* Co4NiAu [P4/mmm]: DFT (r2SCAN) average volume per atom 12.0 Å^3/atom
* GeSi4C5 [I-4]: PET-OMAD-S (machine-learned potential) average volume per atom 10.6 Å^3/atom
* Sc3InAlN5 [I4mm]: DFT-LDA average volume per atom 10.8 Å^3/atom
* ZrVAg [P4/nmm], at 5 GPa: AM05 average volume per atom 16.6 Å^3/atom